{"formula": "löllingite (iron diarsenide)", "case": "(0 1 0) surface, without spin polarization", "xc": "r²SCAN", "ionization potential [eV]": 5.2}